DFT results

Pd2AgCd3 [P4/mmm]; r2SCAN meta-GGA; formation energy: -0.33 eV/atom
CuCoF₆ [R3̄]; HSE06 hybrid DFT; formation energy: -1.78 eV/atom
Ba₂PtO₃ [Immm]; HSE06 hybrid DFT; formation energy: -2.04 eV/atom
LiIn₂AlS₅ [P2₁]; DFT (PBE); formation energy: -0.87 eV/atom
vanadium monoxide (VO) [P6₃/mmc]; r²SCAN+U+rVV10; formation energy: -2.11 eV/atom [observed: VO (face-centred cubic, Fm-3m): formation enthalpy = -431.8 kJ/mol, or -2.238 eV/atom (298 K)]
magnesium metavanadate (MgV₂O₆) [C2]; r²SCAN+U; formation energy: -2.47 eV/atom [observed: MgV2O6 (C2/m): formation enthalpy = -526.19 kcal/mol, or -2.5353 eV/atom (298 K)]
CuNiF₆ [P2₁/c]; r²SCAN+U; formation energy: -1.73 eV/atom
BaRuSi [P4/nmm]; r2SCAN meta-GGA; formation energy: -0.63 eV/atom
bismuth oxyfluoride (BiOF) [P4mm]; DFT (PBE); formation energy: -1.73 eV/atom
Ba₂ThO₄ [P2₁/c], no spin; r2SCAN meta-GGA; formation energy: -3.37 eV/atom
TlCr₄VS₈ [C2/m]; r2SCAN meta-GGA; formation energy: -1.03 eV/atom
VNiP [P4/nmm]; DFT (PBEsol); formation energy: -0.80 eV/atom